BaYBi intermetallic (I4/mmm), (100) slab, thickness t = 4.9 Å by PET-OMAD-S (machine-learned potential) => surface energy γ 0.5 J m-2